DFT results

crystal & space group & method & result \\
\hline
tetragonal PdCu₂Al₃ & P4/mmm & MACE-MPA-0 (machine-learned potential) & atomic volume 14 Å3/atom \\
tetragonal V₃Ta₂Al & P4/mmm & GGA-PBEsol & ΔEf -0.1 eV/atom \\